First-principles data

| Formula | Space group | System | lab value | Functional | Remark | Computed energy band gap [eV] |
|---|---|---|---|---|---|---|
| GeTiO3 | P4mm | - | - | HSE06 | - | 2.9 |
| Cd2SnGeS6 | R3 | on the lattice of Zn2SnGeS6 | - | rev-vdW-DF2 | - | 0.3 |
| C6H4ClNO | P21 | +1% biaxial strain in the (100) plane | - | HSE06+D3(BJ) | - | 2.2 |
| WMoTe4 | Amm2 | - | - | r²SCAN | - | 1.1 |
| Lu2La2Ge2O | I4/mmm | - | - | mBEEF | - | 0.0 |
| ScTlO2 | Ima2 | - | - | r²SCANh | - | 3.6 |
| ScGe2SbTe5 | P3m1 | - | - | LDA | - | 0.4 |
| In3GaTeSe3 | Pm | Pm order with 39% unlike pairs | - | HSE06+D3(BJ) | - | 0.7 |
| V5Se2S2 | C2/m | +3.6% biaxial strain in the (001) plane | - | HSE12s | - | 0.0 |
| InMnTi2 | P4/mmm | at 4 GPa | - | MS2 | - | 0.0 |
| CoTaBaO6 | P312 | spins parallel | - | optB86b-vdW | doubtful: the cell isn't fully relaxed | 0.0 |
| W2La8Te4SeS | C2/m | on the lattice of La8Sb2Te4SeS | - | HSE06 | - | 0.0 |
| Pd3Fe | P4/mmm | - | Pd3Fe (Pm-3m): band gap = 0 eV (a metal, no gap) | HSE06 | - | 0.0 |
| cubic trihafnium tetranitride | I-43d | +3% biaxial strain in the (110) plane | unstrained Hf3N4 (cubic Th3P4 type, I-43d): band gap = 1.8 eV (nearly direct; spectroscopy combined with theory, soft X-ray spectroscopy) | GW (G0W0 from PBEsol) | - | 1.6 |
| β-cobalt monoaluminide | - | - | band gap = 0 eV (metallic, no gap) | r²SCAN | - | 0.0 |
| Sn3TiSSe7 | P3m1 | at 3 GPa | - | HSE12 | - | 0.8 |